Computed values

hybrid DFT (HSE06) gives calcite-type MgCO3 a calculated band gap of 7.16 eV. DFT (r2SCAN) predicts that Gd(SeO4)Cl [C2/m] has a field gradient Vzz (Cl) of 4.23 ×10²¹ V/m², a field gradient's asymmetry (Cl) of 0.59, a quadrupole coupling size (Cl) of 8.36 MHz and a highest NQR line (Cl) of 4.42 MHz. DFT (r2SCAN) predicts that monoclinic Ac2PrCs3O6 [No. 12] has a nearest neighbours (Pr–O) of 2.47 Å, a nearest neighbours (Ac–O) of 2.55 Å and a nearest neighbours (Cs–O) of 3.13 Å. r2SCAN+rVV10 gives orthorhombic VCuBaTe3 [No. 63] a net moment of 0.34 μB per atom. DFT (r2SCAN) gives Mg5Ag4In4 [I4/m] a unscreened plasma energy of free electrons of 6.18 eV, a least unscreened plasma energy over polarisations of 5.72 eV, a lowest plasmon of 10.46 eV, a plasmonic quality −ε1/ε2 at 633 nm of 1.6, a sunlight absorbed by an opaque piece of 17 % and a daylight through a 10 nm film of 18 %. DFT (r2SCAN) predicts that Ba5Ti2N6 [P-1] has a gap slope with pressure of 21.6 meV/GPa, a calculated gap slope with log volume of -1.37 eV, a calculated least direct gap slope with log volume of -0.93 eV and a hydrostatic bulk modulus of 63.2 GPa. r2SCAN+rVV10 predicts that triclinic C14H15ClN2O [No. 2] has an electron density of states mass of 9.5 m_e, an effective density of conduction states at 300 K of 7.4e+20 per cm³, a distance to the next conduction band of 0.15 eV, a hole mass of 11 m_e, a hole density of states mass of 7.2 m_e and an effective density of valence states at 300 K of 4.9e+20 per cm³. DFT (r2SCAN) gives AgPbBiF6 [P-31c] a hole mass (in the ab plane) of 9.7 m_e and a hole mass (along c) of 6.8 m_e. DFT (r2SCAN) gives monoclinic Pt8RhNi2 [No. 12] a sizes of spin moments (with spin-orbit coupling, Ni) of 1.06 μB, a sizes of spin moments (with spin-orbit coupling, Rh) of 0.72 μB, a sizes of spin moments (with spin-orbit coupling, Pt) of 0.29 μB and a net spin moment (with spin-orbit coupling) of 4.92 μB per formula unit. DFT (r2SCAN) gives Y6AgGa5 [Cmmm] an electrons per atom (filled shells, Ga 4p) of 2.3 and a band centre from the Fermi level (filled shells, Ga 4p) of -1.98 eV. DFT (r2SCAN) predicts that rhombohedral Sn2AuAs [No. 166] has a resistivity times mean free path along worst axis of 12.9 ×10⁻¹⁶ Ω m². r2SCAN+U predicts that triclinic FeGeF6 [No. 2] has a mean Bader basin volume (Fe) of 9.6 Å³, a mean Bader basin volume (Ge) of 5.4 Å³ and a mean Bader basin volume (F) of 13.8 Å³. r2SCAN+rVV10 predicts that orthorhombic YbRbSiS4 [No. 19] has a net moment of 0.00 μB per atom. DFT (r2SCAN) predicts that BaAuIn2Sn [Imm2] has a resistivity times mean free path along worst axis of 33.7 ×10⁻¹⁶ Ω m². r2SCAN+rVV10 gives triclinic Tl2GeSe3 [No. 2] a hole mass (at 15° from [10−1]) of 0.46 m_e, a hole mass (at 9° from [101]) of 0.73 m_e and a hole mass (at 9° from the normal to the ac plane) of 6.3 m_e. DFT (r2SCAN) gives La4Si2O7S3 [I41/amd] an electron density of states mass of 6.3 m_e, an effective density of conduction states at 300 K of 4e+20 per cm³, a distance to the next conduction band of 0.00 eV, a hole mass of 26 m_e, a hole density of states mass of 12 m_e and an effective density of valence states at 300 K of 1.1e+21 per cm³.